Q: What does HISS give for a (010) slab of TlHgCl$_3$ [Pnma] (6.4 Å thin film)?
A: The ionization energy is 7.78 eV.

Task: estimate the HSE06 result for a (11-20) slab of Rb$_2$LiAlF$_6$ [P-3m1] (5.9 Å thin film).
Answer: specific surface energy 0.24 J/m2

Task: estimate the HSE06 result for a (101) slab of LaAuO [P4/nmm] (3.5 Å thin film).
Answer: EA 2.18 eV

Task: estimate the BEEF-vdW result for MnSbTe [P2$_1$/c].
Answer: electronic density of states near the Fermi level (within about 0.4 eV) 0.631 states/eV per atom, spin polarisation of the electronic states near the Fermi level -58.60 % and max. atomic spin moment m$_s$ 1.672 μ_B

Task: estimate the PET-MAD-S 1.6 (machine-learned potential) result for Pd$_6$Cu$_6$InSn$_2$ [C2/m].
Answer: G$_{VRH}$ 29.19 GPa, VRH-averaged elastic modulus E 81.23 GPa, maximum zone-centre vibrational frequency of the computational cell 196.5 1/cm, mixing enthalpy with respect to C2/m Pd$_2$Cu$_2$Sn and C2/m Pd$_2$Cu$_2$In -0.598 meV/atom, Poisson's ratio (Hill) 0.392 and longitudinal wave speed c$_L$ in a polycrystal 3.990 km s⁻¹

Q: What does LDA (VWN) give for a (100)-oriented film of Mg$_2$Ag$_2$In (≈8-Å-thick layer, indices in the ordered crystal's lattice basis)?
A: The calculated bandgap is 0.00 eV.

Q: What does HSE06 give for a neutral aluminum monovacancy (V$_{\mathrm{Al}}$) in Sc$_2$Co$_3$Al [R-3m] (pure-element reservoirs, 24-atom supercell) (remark: doubtful: it includes the strain energy of another functional's geometry)?
A: The energy of formation is -4.68 eV.

Q: What does PBEsol give for a neutral manganese monovacancy (V$_{\mathrm{Mn}}$) in BaMg$_2$MnSe$_4$ [P2$_1$/m] (supercell of 32 atoms) (remark: doubtful: the moment doesn't fit the electron count, so bands are partly filled on this k-mesh)?
A: The net μ$_{spin}$ per cell is 4.235 μ_B and the max. atomic spin moment m$_s$ is 3.696 μ_B.

Task: estimate the PBEsol result for a (101) slab of Nb$_5$Ir$_4$Rh [P4/mmm] (5.6 Å thin film).
Answer: electronic density of states near the Fermi level (within about 0.2 eV) 1.075 states/eV per atom

Q: What does PBEsol+DMFT give for a (101) slab of Fe$_8$Si [I4/mmm] (6.2 Å thin film)?
A: The largest long-lived d-shell local moment in the paramagnetic state is 2.240 μ_B and the max. d-shell μ$_{inst}$ is 2.591 μ_B.

Q: What does r²SCAN give for a (10-10)-oriented film of MgY$_3$N (t$_{film}$ ≈ 8 Å, surface ∥ parent {211}_cubic, outermost Y → Sc)?
A: The E$_{vac}$ − E$_F$ is 3.09 eV.

Q: What does PBEsol give for the (10-10) surface of Y3PdZn3Si2 [P-62m] (17.6 Å film)?
A: The specific surface energy is 1.57 J/m2.

Q: What does BEEF-vdW give for a neutral molybdenum monovacancy (V$_{\mathrm{Mo}}$) (next to 6 S) in Mo$_3$S$_3$Se$_2$Te [P3m1] (supercell of 36 atoms) (remark: doubtful: the moment doesn't fit the electron count, so bands are partly filled on this k-mesh)?
A: The net μ$_{spin}$ per cell is 1.701 μ_B and the max. atomic spin moment m$_s$ is 0.295 μ_B.

Q: What does r²SCAN give for Fe$_8$CoRhPt$_2$ [C2/m]?
A: The volume is 12.8 Å^3/atom.

Q: What does PBEsol give for the (110) surface of Ru2CoCuAl2 [P4/mmm] (6.1 Å film)?
A: The spin polarisation of the electronic states near the Fermi level is -10.13 % and the max. atomic spin moment m$_s$ is 0.725 μ_B.

Task: estimate the r2SCAN+D3(BJ) result for Hf$_4$SSe$_5$Te$_2$ [P3m1].
Answer: electronic density of states near the Fermi level (within about 0.4 eV) 0.170 states/eV per atom